Computed values

When a neutral Si vacancy (site 1 of 3) in HfSiC2 (space group P3m1) (36-atom cell, from the pure elements) is calculated with DFT (PBEsol) (remark: doubtful), the E_f is 7.1 eV.